## Nd₂WO₆ (space group C2/c)
r2SCAN+U results
density: 7.49 g/cm³
energy above competing phases: -40 meV/atom
measured: density 7.55 g/cm³ (monoclinic, scheelite-related, single crystal, X-ray density, X-ray diffraction)

## CoNiBe2 (space group Pmc21), (101) surface
r²SCAN results
surface energy: 2.6 J/m2

## MoB2 (space group R-3m), spin-orbit: if heavy
linear response in r2SCAN results
electron-phonon coupling λ: 0.67

## Zr₃Pt₃Sb₄ (space group I4̄3d)
perturbation theory (r2SCAN) results
electronic permittivity, as AMSET was given it: 26.2